Within HSE, Ga on Bi's site in BiSbTe3 [P2/m] (an ordered alloy) is found to have a shortest Ga–Te bond length, q = 0 of 2.67 angstrom, a Ga dopant offset from the lattice site at q = 0 of 0.62 angstrom, a shortest Ga–Te bond length, q = -2 of 3.02 angstrom and a Ga dopant offset from the lattice site at q = -2 of 0.04 angstrom.